First-principles data

Crystal, Space group, Case, Functional, Result
K2Mg(CO3)2, "R-3m, no. 166", temperature: 300, Boltzmann equation in PET-MAD (on a structure that the potential relaxed and DFT didn't), MLIP-BTE mean free path Λ_50 at 50% thermal conductivity accumulation at 300 K 5.2 nm
HgZrAs2O8, "I-4, no. 82", temperature: 300, Boltzmann equation in PET-OMat (on a structure that the potential relaxed and DFT didn't), MLIP-BTE mean free path Λ_50 at 50% thermal conductivity accumulation at 300 K 8.5 nm
CdCN2, "P6_3/mmc, no. 194", temperature: 300, Boltzmann equation in PET-MAD (on a structure that the potential relaxed and DFT didn't), MLIP-BTE mean free path Λ_50 at 50% thermal conductivity accumulation at 300 K 20.8 nm
SrZn2F6, "P-31m, no. 162", temperature: 300, Boltzmann equation in PET-MAD (on a structure that the potential relaxed and DFT didn't), MLIP-BTE mean free path Λ_50 at 50% thermal conductivity accumulation at 300 K 11.2 nm
SrGeTeO6, "P312, no. 149", temperature: 300, Boltzmann equation in PET-MAD (on a structure that the potential relaxed and DFT didn't), MLIP-BTE mean free path Λ_50 at 50% thermal conductivity accumulation at 300 K 31.9 nm
SrBeP2, P21/m, temperature: 300, Boltzmann equation in PET-OMAD (on a structure that the potential relaxed and DFT didn't), MLIP-BTE mean free path Λ_50 at 50% thermal conductivity accumulation at 300 K 28.2 nm
ZrNCl, "Pmmn, no. 59", temperature: 300, "Boltzmann equation in PET-MAD, on a structure that the potential relaxed and DFT didn't", MLIP-BTE mean free path Λ_50 at 50% thermal conductivity accumulation at 300 K 13.9 nm
K2ZnO2, Ibam, temperature: 300, Boltzmann equation in PET-MAD (on a structure that the potential relaxed and DFT didn't), MLIP-BTE mean free path Λ_50 at 50% thermal conductivity accumulation at 300 K 1.8 nm
Mg2ZnF6, P321, temperature: 300, "Boltzmann equation in PET-MAD, on a structure that the potential relaxed and DFT didn't", MLIP-BTE mean free path Λ_50 at 50% thermal conductivity accumulation at 300 K 32.2 nm
MgSiS3, "C222, no. 21", temperature: 300, Boltzmann equation in PET-MAD (on a structure that the potential relaxed and DFT didn't), MLIP-BTE mean free path Λ_50 at 50% thermal conductivity accumulation at 300 K 75.4 nm
LiCu2VS4, I-4, temperature: 300, Boltzmann equation in PET-OMat (on a structure that the potential relaxed and DFT didn't), MLIP-BTE mean free path Λ_50 at 50% thermal conductivity accumulation at 300 K 27.7 nm
SrSiS2, "P2_1/m, no. 11", temperature: 300, Boltzmann equation in PET-MAD (on a structure that the potential relaxed and DFT didn't), MLIP-BTE mean free path Λ_50 at 50% thermal conductivity accumulation at 300 K 34.1 nm
PdO2, Pnnm, temperature: 300, Boltzmann equation in PET-OMAD (on a structure that the potential relaxed and DFT didn't), MLIP-BTE mean free path Λ_50 at 50% thermal conductivity accumulation at 300 K 62.3 nm
KAsP2O8, "P-3, no. 147", temperature: 300, Boltzmann equation in PET-MAD (on a structure that the potential relaxed and DFT didn't), MLIP-BTE mean free path Λ_50 at 50% thermal conductivity accumulation at 300 K 11.3 nm
chalcopyrite MgGeAs2, -, temperature: 300, Boltzmann equation in PET-OMAD (on a structure that the potential relaxed and DFT didn't), MLIP-BTE mean free path Λ_50 at 50% thermal conductivity accumulation at 300 K 75.4 nm
NaGeP, P63mc, temperature: 300, Boltzmann equation in PET-OMAD (on a structure that the potential relaxed and DFT didn't), MLIP-BTE mean free path Λ_50 at 50% thermal conductivity accumulation at 300 K 22.8 nm
Bi2PtSe2S3, P-3m1, temperature: 300, Boltzmann equation in PET-MAD (on a structure that the potential relaxed and DFT didn't), MLIP-BTE mean free path Λ_50 at 50% thermal conductivity accumulation at 300 K 53.7 nm
YZnAsO, "R-3m, no. 166", temperature: 300, Boltzmann equation in PET-MAD (on a structure that the potential relaxed and DFT didn't), MLIP-BTE mean free path Λ_50 at 50% thermal conductivity accumulation at 300 K 45.0 nm
TiO2-II, "Pbcn, no. 60", temperature: 300, Boltzmann equation in PET-MAD (on a structure that the potential relaxed and DFT didn't), MLIP-BTE mean free path Λ_50 at 50% thermal conductivity accumulation at 300 K 12.8 nm
PtSnS, "Pca2_1, no. 29", temperature: 300, Boltzmann equation in PET-OMAD (on a structure that the potential relaxed and DFT didn't), MLIP-BTE mean free path Λ_50 at 50% thermal conductivity accumulation at 300 K 102.2 nm
MgPtTeO6, "P312, no. 149", "temperature: 300, grain: 20", Boltzmann equation in PET-MAD (on a structure that the potential relaxed and DFT didn't), "MLIP-BTE mean free path Λ_50 at 50% thermal conductivity accumulation at 300 K 48.0 nm; κ_l,avg (grain size 20 nm, 300 K, MLIP-BTE) 4.7 W/(m K)"
ZnF2, "I4/m, no. 87", temperature: 300, Boltzmann equation in PET-MAD (on a structure that the potential relaxed and DFT didn't), MLIP-BTE mean free path Λ_50 at 50% thermal conductivity accumulation at 300 K 13.7 nm
CdSiP2, "P-4m2, no. 115", temperature: 300, Boltzmann equation in PET-MAD (on a structure that the potential relaxed and DFT didn't), MLIP-BTE mean free path Λ_50 at 50% thermal conductivity accumulation at 300 K 60.0 nm
RbLuO2, "P6_3/mmc, no. 194", temperature: 300, Boltzmann equation in PET-MAD (on a structure that the potential relaxed and DFT didn't), MLIP-BTE mean free path Λ_50 at 50% thermal conductivity accumulation at 300 K 23.6 nm